{"compound": "Sr3Ga9Al2", "space_group": "Immm, orthorhombic", "method": "r²SCAN", "colour CIELAB (L*)": 84, "colour CIELAB (a*)": 0.00, "colour CIELAB (b*)": -1, "colour CIELAB (C*)": 1}
{"compound": "CsRbYb2P2", "space_group": "P4mm, tetragonal", "method": "HSE", "computed band gap [eV]": 1.5}
{"compound": "C16H20Cl2CuN8O6", "space_group": "P-1, triclinic", "method": "r2SCAN+rVV10", "electrons per atom (filled shells, Cu 3d)": 9.3, "band centre from the valence band top (filled shells, Cu 3d) [eV]": -2.09, "electrons per atom (filled shells, C 2p)": 2.4, "band centre from the valence band top (filled shells, C 2p) [eV]": -5.84, "electrons per atom (filled shells, O 2p)": 4.7, "band centre from the valence band top (filled shells, O 2p) [eV]": -3.65}
{"compound": "La2PtIn3", "space_group": "P63/mmc", "method": "r²SCAN", "plasma frequency [eV]": 3.29, "rms Fermi velocity [×10⁵ m/s]": 4.70, "resistivity times mean free path [×10⁻¹⁶ Ω m²]": 23.0, "lowest plasma frequency [eV]": 3.03, "highest plasma frequency [eV]": 3.76, "resistivity times mean free path along best axis [×10⁻¹⁶ Ω m²]": 15.1}
{"compound": "Yb2OsB6", "space_group": "Pbam, orthorhombic", "method": "r²SCAN", "mean Bader charge (Yb) [e]": 1.56, "mean Bader charge (Os) [e]": -0.09, "mean Bader charge (B) [e]": -0.50}
{"compound": "Sc2IrPtGa4", "space_group": "Amm2, orthorhombic", "method": "r²SCAN", "reflectance (450 nm) [%]": 48, "reflectance (550 nm) [%]": 50, "reflectance (633 nm) [%]": 58, "reflectance (650 nm) [%]": 58}
{"compound": "CaRh2Zn3", "space_group": "P6/mmm, hexagonal", "method": "r²SCAN", "field gradient Vzz (Rh) [×10²¹ V/m²]": -7.59, "field gradient's asymmetry (Rh)": 0.01}
{"compound": "LiPuO2(PO4)", "space_group": "P-1", "method": "r²SCAN", "electron density of states mass [m_e]": 9.6, "effective density of conduction states at 300 K [per cm³]": 7.5e+20, "distance to the next conduction band of its spin [eV]": 0.04, "distance to the conduction bottom of the other spin [eV]": 0.32, "hole mass [m_e]": 8.9, "hole density of states mass [m_e]": 11}
{"compound": "CaY2AlO", "space_group": "P4/mmm, tetragonal", "method": "r²SCAN", "bulk modulus [GPa]": 78}
{"compound": "zeta′-Au5Sn", "method": "r²SCAN", "energy of formation [eV per atom]": 0.0, "lab value": "formation enthalpy -34.8 kJ/mol (ζ′, hcp)"}
{"compound": "MgZnPtO4", "space_group": "Imma", "method": "r²SCAN", "electron density of states mass [m_e]": 0.49, "effective density of conduction states at 300 K [per cm³]": 8.6e+18, "distance to the next conduction band [eV]": 0.95, "hole mass [m_e]": 1.8, "hole density of states mass [m_e]": 1.8, "effective density of valence states at 300 K [per cm³]": 6e+19}
{"compound": "La2Zn3Si6", "space_group": "Cmcm", "method": "r²SCAN", "elastic constant (C11) [GPa]": 167, "elastic constant (C12) [GPa]": 49.5, "elastic constant (C13) [GPa]": 29.4, "elastic constant (C22) [GPa]": 154, "elastic constant (C23) [GPa]": 51.5, "elastic constant (C33) [GPa]": 166}
{"compound": "KTaS4", "space_group": "C2/c, monoclinic", "method": "r2SCAN+rVV10", "distance to the next valence band [eV]": 0.21}
{"compound": "MgPd6Cu2", "space_group": "P42/mnm, tetragonal", "method": "r²SCAN", "resistivity times mean free path along worst axis [×10⁻¹⁶ Ω m²]": 12.9}
{"compound": "Co2Si3", "space_group": "P-4c2, tetragonal", "method": "r²SCAN", "electrons per atom (filled shells, Co 3d)": 8.0, "band centre from the Fermi level (filled shells, Co 3d) [eV]": -2.85, "electrons per atom (filled shells, Si 3p)": 2.7, "band centre from the Fermi level (filled shells, Si 3p) [eV]": -5.28}
{"compound": "Rb2RuCl2F4", "space_group": "C2/m, monoclinic", "method": "r2SCAN+rVV10", "field gradient Vzz (Rb) [×10²¹ V/m²]": 2.05, "field gradient's asymmetry (Rb)": 0.57, "quadrupole coupling size (Rb) [MHz]": 6.62, "highest NQR line (Rb) [MHz]": 3.49, "field gradient Vzz (Ru) [×10²¹ V/m²]": 19.7, "field gradient's asymmetry (Ru)": 0.10}
{"compound": "La2Y3S4", "space_group": "C2/m, monoclinic", "method": "r²SCAN", "mean Bader charge (La) [e]": 1.15, "mean Bader charge (Y) [e]": 1.47, "mean Bader charge (S) [e]": -1.68}
{"compound": "LaY4As5", "space_group": "C2/m, monoclinic", "method": "r2SCAN+rVV10", "interband ε2 (3 eV)": 9.4, "interband ε2 (5 eV)": 9.2}
{"compound": "Y2TaCo2", "space_group": "Immm", "method": "r²SCAN", "net moment [μB per atom]": 0.0}
{"compound": "C8H7CuIN3", "space_group": "P-1", "method": "r2SCAN+rVV10", "nearest neighbours (N–H) [Å]": 1.02, "nearest neighbours (C–H) [Å]": 1.08, "nearest neighbours (C–N) [Å]": 1.34, "nearest neighbours (C–C) [Å]": 1.37, "nearest neighbours (Cu–N) [Å]": 1.94, "nearest neighbours (H–I) [Å]": 2.57}
{"compound": "MgSc4S5", "space_group": "I4/m, tetragonal", "method": "r²SCAN", "nearest neighbours (Mg–S) [Å]": 2.55, "nearest neighbours (Sc–S) [Å]": 2.58}
{"compound": "CaMg2Zn2In2", "space_group": "R-3m, rhombohedral", "method": "r²SCAN", "field gradient Vzz (In) [×10²¹ V/m²]": 2.70, "field gradient's asymmetry (In)": 0.00, "quadrupole coupling size (In) [MHz]": 50.4, "highest NQR line (In) [MHz]": 8.41}
{"compound": "Sr3CaZn8", "space_group": "R3m, rhombohedral", "method": "r²SCAN", "mean Bader basin volume (Sr) [Å³]": 19.6, "mean Bader basin volume (Ca) [Å³]": 15.2, "mean Bader basin volume (Zn) [Å³]": 23.2}
{"compound": "Y6C2AsSe3", "space_group": "C2/m", "method": "r²SCAN", "nearest neighbours (Y–C) [Å]": 2.52, "nearest neighbours (Y–As) [Å]": 2.78, "nearest neighbours (Y–Se) [Å]": 2.83}